Computed values

crystal	symmetry	theory	computed band-gap energy [eV]
Te9S	P3121	HSE	1.06
trigonal BaY<sub>6</sub>Si<sub>3</sub>B<sub>6</sub>O<sub>24</sub>F<sub>2</sub>	P3m1	G0W0 with spin-orbit coupling	8.16